Simulation summary

Formula & Space group & Case & Method & Remark & Ir 4f core-level binding energy shift relative to substitutional Ir on the Al site in charge state 0 [eV] & Ir 4f initial-state CLS vs. Ir_Al (q = 0) [eV] & Final-state contribution to the Ir 4f core-level shift relative to Ir on the Al site in charge state 0 [eV] \\
\hline
alpha-Al2O3 & R-3c & interstitial Ir, charge +3, atom: Ir with 6 O at 1.98 to 2.08 Å and 2 Al at 2.26 to 2.56 Å, part of the defect & r2SCAN ΔSCF & such values missed their lab check, which had only other elements; metastable, as the same atoms form a lower defect; the frozen core may make Ir's shifts too large & 1.93 & 2.01 & -0.08 \\